Calculated properties

r2SCAN+rVV10//rev-vdW-DF2 gives the reaction Al(CH3)3Cl* + Rh(PF3)2* → Rh(CH3)(PF3)2* + Al(CH3)2Cl* on Rh(100) (remark: this method puts whole depositions too far uphill; a ligand is bound by another atom than usual; a bond is so stretched that an adsorbate may be little more than its pieces) a reaction energy (each species adsorbed separately) of -1.44 eV.